First-principles data

Formula & Space group & Case & Functional & Remark & Result & observed \\
\hline
KMo2O4 & C2/c & - & r2SCAN & - & bulk modulus K 104 GPa & - \\
NaHf3N4 & P63/mmc & - & r2SCAN & - & maximum magnetic moment on an individual atom 0.22 μ_B; saturation magnetization 0.00 T; ferromagnetic stabilization energy relative to the lowest competing magnetic order -41 meV per magnetic atom & - \\
r-TiAl$_2$ & - & - & r2SCAN & - & ρ$_{calc}$ 3.59 g cm⁻³; decomposition energy (negative if stable) -20 meV/atom; cohesive energy E$_c$ 4.43 eV/atom; DOS at the Fermi level 0.33 per eV per atom & density = 3.512 g/cm³ (X-ray density) \\
Fe2Ni3Al & P4/mmm & interstitial H & r2SCAN & - & net spin moment change of the simulation cell after inserting one hydrogen atom -0.10 μ_B; loss of net moment upon insertion of a single hydrogen atom 0.10 μ_B & - \\
RbSr$_3$Cu$_{11}$CoO$_{16}$ & #8 & - & HSE06 & - & calculated lowest direct bandgap 2.00 eV; ρ$_{calc}$ 4.97 g cm⁻³ & - \\
BaTi$_6$Ta$_3$C$_6$O$_6$ & #12 & - & r2SCAN & - & bulk modulus K 156 GPa & - \\
KScO2 & R-3m & (10-14) surface & r2SCAN & - & VBM depth below vacuum (semi-local functional) 4.29 eV; electron affinity at the semilocal level 0.10 eV & - \\
zinc silicate & #122 & - & the study of doping limits (r²SCAN, against HSE06's band edges) & - & Fermi-level limit for hole doping, measured upward from the top of the valence band 1.05 eV; n-type Fermi-level pinning position below the conduction band edge -0.51 eV & - \\
SrCaBe$_4$Al$_4$N$_8$ & #83 & - & r2SCAN & - & ρ$_{calc}$ 3.61 g cm⁻³; decomposition energy (negative if stable) 81 meV/atom; cohesive energy E$_c$ 5.32 eV/atom & - \\
NaNb$_8$In & #51 & - & r²SCAN+rVV10 & - & ρ$_{calc}$ 7.54 g cm⁻³; decomposition energy (negative if stable) 95 meV/atom; cohesive energy E$_c$ 5.75 eV/atom; DOS at the Fermi level 1.15 per eV per atom & - \\
Cs$_2$RaO$_2$ & #166 & - & r²SCAN+rVV10 & - & bulk modulus K 21 GPa & - \\
Pt$_3$AgSn$_4$ & #164 & - & r2SCAN & - & atomic volume 21.1 Å3/atom & - \\
MgZn$_2$S$_3$ & #36 & - & r2SCAN & - & modulus of rigidity (G) 29 GPa; Young's modulus (Y) 76 GPa & - \\
SrCdO2 & R-3m & - & r2SCAN & - & enthalpy of formation -1.95 eV/atom & - \\
Ca3TeO6 & Ia-3 & - & r2SCAN & with most of the surface rearranged & elongation of the crystal's equilibrium form 1; equilibrium crystal shape (ECS) flatness 1; fractional area of the dominant set of symmetry-equivalent faces on the Wulff polyhedron 100 %; weighted surface energy of the Wulff shape 0.73 J m⁻²; nanoparticle formation energy (size 5 nm) -2.433 eV/atom; equilibrium morphology sphericity 0.85 & - \\
Ti4TaN4 & I4/m & - & r2SCAN & - & atomic volume 10.6 Å3/atom & - \\
W6AlGe & Pmma & - & r2SCAN & - & ρ$_{calc}$ 16.09 g cm⁻³; decomposition energy (negative if stable) 33 meV/atom; cohesive energy E$_c$ 6.92 eV/atom; DOS at the Fermi level 0.21 per eV per atom & - \\
tritin tetroxide & #135 & - & r2SCAN & - & bulk modulus K 65 GPa & - \\
NbPt2 & Immm & - & r2SCAN & - & ρ$_{calc}$ 16.90 g cm⁻³; decomposition energy (negative if stable) -47 meV/atom; cohesive energy E$_c$ 6.68 eV/atom; DOS at the Fermi level 0.54 per eV per atom & - \\
Fe$_{12}$(BO$_3$)(CO$_3$)$_{11}$ & #1 & - & r²SCAN+U & - & maximum magnetic moment on an individual atom 3.96 μ_B; saturation magnetization 0.02 T; ferromagnetic stabilization energy relative to the lowest competing magnetic order -14 meV per magnetic atom & - \\
In$_8$W$_7$Se$_{15}$S$_7$ & #143 & - & r2SCAN & - & magnetic moment per atom 0.00 Bohr magnetons per atom & - \\
NaCaMgZrCo3Si3 & P4/nmm & - & r²SCAN+rVV10 & - & magnetic moment per atom 0.00 Bohr magnetons per atom & - \\
Ag$_2$CdGeTe$_3$Se & #8 & - & r²SCAN+rVV10 & - & atomic volume 30.1 Å3/atom & - \\
Ir4Ge5 & P-4c2 & - & PBEsol & - & magnetic moment per atom 0.00 Bohr magnetons per atom & - \\